VWS2Se2 (space group P3m1) | PBE+D3(BJ) | formation energy from the elements -0.79 eV atom⁻¹
Cu5Ca (space group F-43m) | GGA-PBE | formation energy from the elements -0.05 eV atom⁻¹
Ti2PbCaO6 (space group P4mm) | MACE-MPA-0 (machine-learned potential) | formation energy from the elements -2.86 eV atom⁻¹
V5Rb2O13 (space group I4mm) | PBE+U | formation energy from the elements -2.40 eV atom⁻¹
PtHf4C4Sn (space group P3m1) | GGA-PBE (remark: doubtful: it includes the strain energy of another functional's geometry) | formation energy from the elements -0.19 eV atom⁻¹
ordered W0.5Mo0.5N (space group P3m1) | r²SCAN | formation energy from the elements -0.17 eV atom⁻¹
PtSr2TeO6 (space group I4/m) | GGA-PBE | formation energy from the elements -1.66 eV atom⁻¹
Cu3InAlO6 (space group R3m) | GGA-PBEsol | formation energy from the elements -1.29 eV atom⁻¹